{"compound": "oxygen-deficient ferroelectric o-phase Hf0.75Zr0.25O2 (Pca2_1), uncompensated, O-site vacancy fraction 3.12%", "system": "σ = 0, single SQS configuration, Hf24Zr8O62", "method": "HSE06", "remark": "not checked against measurements", "mean static dielectric constant at fixed strain": 21.8, "direction-averaged optical permittivity": 4.82, "static dielectric constant along the long a axis at fixed strain": 19.1, "clamped static relative permittivity along b": 23.4, "static relative permittivity ε_r along the polar c-axis at constant strain": 22.9}
{"compound": "gas-phase fragmentation of the TaFCl⁻ anion to TaF⁻ and atomic chlorine", "method": "ωB97M-V//ωB97X-D3(BJ)", "remark": "not checked against measurements; a ground state's spin is unsure", "dissociation energy (T = 0 K) [eV]": 5.87}
{"compound": "amorphous HfO2 with 6.7 OH/nm²", "system": "reaction O-H* + Ru(chd)(CO)3 → O-Ru(CO)3(chd·H)* (Ru(chd)(CO)3 = tricarbonyl(1,3-cyclohexadiene)ruthenium), A = 1.19 nm² per cell", "method": "rev-vdW-DF2//r2SCAN+rVV10", "remark": "not checked against measurements; includes a surface proton's move; one patch of a glass that a learned potential made", "reaction energy with the products still adsorbed, referenced to the separated reactants [eV]": 0.81}
{"compound": "acidic Si–O hydrolysis (cluster: Si(OH)3-OSi(OH)3, model for: SiO2, etchant: aq. H3O⁺)", "system": "microsolvated by 4 extra waters, 1 mol/L etchant, associative route", "method": "ωB97M-V/SMD//B3LYP-D4", "remark": "this method missed its lab check; probably too high, as the hydronium must stay beside the bond", "ΔG(separated reactants → product complex) at 25 °C [kJ mol⁻¹]": 35.6}